Simulation summary

At the EAM (force field) level, the (11-20) surface of Ag3Cu (R-3m) (7.0 Å film) shows a surface formation energy of 1.0 J/m^2. According to rev-vdW-DF2, Nb5 Ta4 Ti1 (101) (P4/mmm) (9.6 Å film) (remark: doubtful: it includes the strain energy of another functional's geometry) has a surface formation energy of 2.6 J/m^2. According to r2SCAN, Ag1 Co2 Sn4 (0001) (R3̄m) (9.0 Å film) has a surface formation energy of 0.9 J/m^2. According to GAM, the (010) surface of CuHgSI (Pna21) (4.2 Å film) (remark: doubtful: it includes the strain energy of another functional's geometry) has a surface formation energy of 0.1 J/m^2. According to MACE-MPA-0 (machine-learned potential), In1 Pd3 (0001) (P6₃/mmc) (11.3 Å film) has a surface formation energy of 1.2 J/m^2. At the r2SCAN level, PbCl2-type EuCl₂ (010) (8.8 Å film) shows a surface formation energy of 0.3 J/m^2. At the HSE06 level, Al1 Ca6 Zn1 (100) (I4/mmm) (10.5 Å film) (remark: doubtful: it includes the strain energy of another functional's geometry) shows a surface formation energy of 0.5 J/m^2. At the LDA level, Au1 Cs1 Te3 U1 (110) (Cmcm) (8.4 Å film) (remark: doubtful: it includes the strain energy of another functional's geometry) shows a surface formation energy of 0.5 J/m^2.